Simulation summary

HgZr2 (I4/mmm, tetragonal) | r²SCAN | formation enthalpy -0.20 eV atom⁻¹
Na4CaP2 (R-3m) | r2SCAN+rVV10 | formation enthalpy -0.63 eV atom⁻¹